Cl-covered Pd(111) (1.0 Cl atoms per nm² on the terrace), etch step *PdCl + *Cl → PdCl2(g) (the Pd is an adatom, and takes Cl from the terrace), 1.05 nm² slab cell / r2SCAN+rVV10 (remark: not checked against measurements; r2SCAN+rVV10's magnetism here may be an artefact) / ΔE_rxn (to adsorbed products) -0.31 eV
rutile TiO2 with 1 Gd for Ti and 1 Ta for Ti in 16 formula units, lowest arrangement found, stress-free, space group Cm, the ideal rutile cell's axes a ≤ b / LDA (remark: the same calculation in PBEsol on the r2SCAN+rVV10 structure missed its lab check; the rutile cell can't hold a distortion that may lower it) / electronic dielectric constant along a 7.06 / clamped-ion permittivity along the b axis 7.06 / high-frequency dielectric constant along c 8.26
reaction Al(iPr-amd)Cl* → Al(iPr-amd)* + Cl* on Al/Cu-terminated θ-CuAl2(101), iPr-amd: N,N'-diisopropylacetamidinate / rev-vdW-DF2 / d(Al–Cl) at the transition state for the bond being cleaved 3.11 Å / magnitude of the imaginary vibrational wavenumber at the saddle point, slab kept rigid 59 cm-1 / net Bader charge of the adsorbate at the transition state 0.16 e / ZPE correction to the forward barrier 0.00 eV
fluorinated (-111) surface of monoclinic HfO2 with 18.3 F atoms per nm², ligand transfer F* + AlCl2(CH3) → Cl* + AlFCl(CH3), which hands Cl to a top Hf atom (originally bonded to 5 F and 3 O), 1.31 nm² slab cell / RPBE//r2SCAN+rVV10 (remark: r2SCAN+rVV10 missed its lab check on barriers; a higher saddle may lie on the way; a lower path may exist; a more strongly bound state lies off this path; other bonds change too; the barrier may be largely the molecule's release from another site; the starting site has a lower form; the surface is metastable, as it has a lower form) / effective barrier including desorption, defined as the largest rise from any state to a later state 1.97 eV
a-InGaZnO (In:Ga:Zn = 2:1:3), metal with a share of the trapped electrons at an O vacancy holding one H (charge -1; with two electrons trapped on metals) / HSE06 on r2SCAN geometries (remark: such values missed their lab check; a learned potential made the glass; most sites may ionize in a larger cell; some sites aren't minima in HSE06; some sites include a lasting rearrangement of the glass; most sites are probably less stable than at charge +1) / average absolute value of e²qQ/h (C_Q) for ⁶⁷Zn at 10 such sites occupied by zinc 22.7 MHz / smallest magnitude of C_Q = e²qQ/h for ⁶⁷Zn among 10 sites where the species is Zn 13.2 MHz / highest absolute value of C_Q(⁶⁷Zn) across 10 Zn-occupied sites 40.4 MHz / variability (1 SD) in the magnitude of the ⁶⁷Zn QCC (C_Q) across 10 Zn-occupied sites 8.6 MHz
fluorine substituting for oxygen in amorphous gallium zinc oxide with Ga:Zn = 1:5, 4-fold O site, pre-defect Zn–O distances 1.89/1.94/1.96/2.19 Å / r²SCAN (remark: a learned potential made the glass; not checked against measurements; one site in one model) / Fermi level, counted upwards from the conduction band minimum, at which the ion takes two electrons and parts into a neutral O vacancy and a distant ion (charge +1) 0.26 eV
I transfer from adsorbed SiH2I2 to the surface, leaving adsorbed SiH2I, on Si-terminated C54-TiSi2(111) already bearing 3.7 N(CH3)2 per square nanometer, slab cell with a surface area of 1.36 nm² / optB88-vdW//rev-vdW-DF2 (remark: the same calculation in rev-vdW-DF2 missed its lab check on clean surfaces' barriers; it may split as it lands; the layer rearranges into a higher form than its reference, and a lower one may exist) / energy barrier for the surface reaction from the adsorbed initial state 0.66 eV
4H-SiC in P63mc, interstitial C next to interstitial O, net spin 0 μB at charge +2 and 1 μB at charge +1 / r2SCAN + one-dimensional multiphonon theory with HSE06 coupling (remark: such values missed their lab check badly, and real capture can be far faster) / σ_p(T = 300 K) for direct multiphonon capture of a hole at a defect of charge +1 4.4e-19 cm²
gas-phase reaction SiF(OCH3)3 + HF → SiF2(OCH3)2 + CH3OH / PW6B95-D3(BJ)//ωB97X-D3(BJ) (remark: the same calculation in ωB97M-V missed its lab check on activation energies) / activation enthalpy at 298 K relative to the separated reactants on the singlet surface 44.7 kJ/mol
a-Ga-Zn-O (cation ratio Ga:Zn = 1:1), Ga atom (neighbours O at 1.82, 1.87 and 1.92 Å; H at 1.54 Å; nearest metal Zn at 2.96 Å; 1.54 Å from the defect) at an O vacancy holding one H (charge -1; as H on metal; the missing O was bonded to 2 Ga and 1 Zn; nearest metals Zn at 1.7 Å, Ga at 1.7 Å, Ga at 2.1 Å, Zn at 3.4 Å and Ga at 3.5 Å) / LAK on r2SCAN geometries (remark: such values missed their lab check; a learned potential made the glass; metals trap two of the electrons) / ⁷¹Ga quadrupolar coupling constant C_Q -30.0 MHz / quadrupolar asymmetry 0.28
bare (010)-oriented β-Ga2O3 surface, C atom (in C6H18HfN3; bonded to 3 H and N; 2.4 Å above the adsorbate-free surface's top heavy atom) of the adsorbed product of the step Hf(NMe2)4 → Hf(NMe2)3* + NMe2*, at a coverage of 0.73/nm² / PBEsol ΔSCF on r2SCAN+rVV10 geometries (remark: its lab check passed, but had no case like this; the surface is metastable, as it has a lower form; the product may have lower forms) / C 1s core-level binding energy (CLBE, from the surface's pre-adsorption vacuum level, aligned to one measured peak) 291.16 eV
OH-terminated α-Al2O3(0001) with 15.3 bridging OH nm⁻², band of the O-H stretch of OH bonded to two Al (one mode per cell) at the reacting site after the step O-SiMe3* + AlMe3 → O-AlMe2* + SiMe4 (earlier: SiMe3(NMe2) binds at O-H and loses NMe2 as HNMe2), 1.4 nm² per periodic cell / PBEsol (remark: such values missed their lab check in r2SCAN+rVV10; the product may have lower forms) / ω_harm 3755 cm-1
MoF5* → MoF4* + F* on Mo(110) precovered with 10.7 NH/nm², slab cell with a surface area of 1.12 nm² / r2SCAN+rVV10//rev-vdW-DF2 (remark: the same calculation in rev-vdW-DF2 missed its lab check on clean surfaces' barriers; the barrier may be too high, as the path starts above the reactants' lowest state; the saddle has no imaginary mode on a rigid slab; the layer rearranges into a higher form than its reference, and a lower one may exist) / E_a,app (from the gas-phase reactant) -2.46 eV / change in apparent activation energy relative to the clean surface, both measured from the gas phase 1.98 eV
amorphous In-Ga oxide (In:Ga = 3:1), O atom (bonded to 3 In at 2.04 to 2.09 Å), defect-free, quenched sample 8 / LAK on r2SCAN geometries (remark: such values missed their lab check; a learned potential made the glass) / ¹⁷O QCC (C_Q) 4.74 MHz
an extra Ni atom in amorphous SiOₓ with x = 1.75, charge +1, mean over cells' lowest sites / r²SCAN (remark: this method missed its lab check; the glass is a bond-switching model) / separation of the nickel atom from its closest neighbor 1.97 Å
a-InGaZnO (In:Ga:Zn = 1:2:1), O atom (neighbours Ga at 1.90 Å (which has 4 O), Ga at 1.94 Å (4 O), Zn at 2.11 Å (4 O), In at 2.39 Å (5 O)), defect-free quenched configuration #6, spectral broadening 1 eV, measured ZnO peak used as the energy calibration standard / r2SCAN with a full core hole (remark: not checked against measurements; a learned potential made the glass) / oxygen K-edge photoabsorption cross section at peak 1 of 2 1.47 Mb / O K-edge XAS peak cross-section (peak 2 of 2) 1.03 Mb
Cl-passivated Ge(001)-(2×1), reaction Ge2H6(g) + Cl* → GeH3* + GeH3Cl(g) (exchange with a surface group; the two bonds swap partners) at a surface Sn atom next to Ge, in-plane supercell area 2.56 nm² / rev-vdW-DF2//r2SCAN+rVV10 (remark: not checked against measurements; other bonds change too) / E_a from the adsorbed state 1.47 eV / transition state energy with respect to the isolated reactants 1.21 eV / reverse barrier from the adsorbed products 1.61 eV / energetic span of the reaction path, desorption included (largest rise from any state to a later one) 1.47 eV
a-InGaZnO (In:Ga:Zn = 1:1:4), 84 O atoms, melt-quench model no. 6, without defects / r²SCAN (remark: not checked against measurements; a learned potential made the glass) / initial-state O 1s BE shift vs. the overall O mean, averaged over the 10 atoms with 1 Ga and 2 Zn nearest neighbors -0.22 eV / initial-state O 1s BE shift vs. the overall O mean, averaged over the 9 atoms with 1 Ga and 3 Zn nearest neighbors 0.20 eV / initial-state O 1s BE shift vs. the overall O mean, averaged over the 11 atoms with 2 In and 2 Zn nearest neighbors -0.07 eV / mean O 1s core-level binding-energy shift for the 3 sites with 1 In, 2 Ga and 1 Zn nearest neighbors (initial state, relative to the mean of all O sites) 0.24 eV / mean O 1s core-level binding-energy shift for the 6 sites with 1 In, 1 Ga and 1 Zn nearest neighbors (initial state, relative to the mean of all O sites) -0.13 eV / mean O 1s core-level binding-energy shift for the 9 sites with 1 In, 1 Ga and 2 Zn nearest neighbors (initial state, relative to the mean of all O sites) 0.23 eV
a-In-Zn-O (cation ratio In:Zn = 1:5), O atom (bonded to 4 Zn; 3.01 Å from the defect) at interstitial H (charge -1; as a hydroxyl; nearest metals Zn at 2.3 Å, Zn at 2.5 Å, Zn at 2.5 Å, Zn at 2.5 Å and In at 2.8 Å) / r²SCAN (remark: such values missed their lab check; a learned potential made the glass; it may ionize in a larger cell; metals trap two of the electrons, and in HSE06 such forms are almost never as stable as charge +1; includes a lasting rearrangement of the glass) / ¹⁷O QCC (C_Q) 2.84 MHz / quadrupolar asymmetry 0.86
vertically stacked bilayer of PtSSe over ZrS2 (PtSSe ordered S-Pt-Se from below) at the midway point between AbC AcB and AbC BaC stacking, stacking sequence read from the bottom up, capital letters denote anions, lattice-matched by strain / HSE06-D3(BJ) on r2SCAN+rVV10 geometries (remark: not checked against measurements) / change in electrostatic potential from the bottom vacuum to the top vacuum 713.6 mV
Ir_i in amorphous Zn2SiO4, q = 0, average of the lowest-energy sites of the cells / r²SCAN (remark: not checked against measurements; a learned potential made the glass; charge or spin leaves the guest in some cells) / solution energy with bulk iridium as the reference state 3.25 eV / dissolution energy with respect to a free Ir atom -3.86 eV
antipolar orthorhombic (Pbca) HfO2 with La on 3.12% of the cation sites, Y on 3.12% of the cation sites and compensating vacancies on 1.56% of the O sites, stress-free, one quasi-random Hf30LaYO63 cell / r2SCAN+rVV10 / ECN(O) 3.4 / mean bond length at O sites 2.135 Å
amorphous In-Ga-Zn oxide (In:Ga:Zn = 1:4:1), O atom (bonded to 1 In, 1 Ga and 1 Zn; 3.51 Å from the defect) at an O vacancy holding one H (charge -1; as H on metal; the missing O was bonded to 1 In and 2 Ga; nearest metals In at 1.8 Å, Ga at 1.8 Å, Ga at 2.4 Å, Ga at 3.2 Å and Ga at 3.3 Å) / HSE06 on r2SCAN geometries (remark: such values missed their lab check; a learned potential made the glass; metals trap two of the electrons, and in HSE06 such forms are almost never as stable as charge +1) / ¹⁷O QCC (C_Q) -4.04 MHz
Rh in place of one Ta atom 4.0 Å below the Al-terminated Al3Ta(110) surface / rev-vdW-DF2 / Rh height above the topmost atoms of the clean surface -4.18 Å / shift of Rh from its lattice site 0.20 Å / nearest Rh–Al separation 2.51 Å / Bader charge on Rh -2.13 e / maximum host-atom displacement 0.09 Å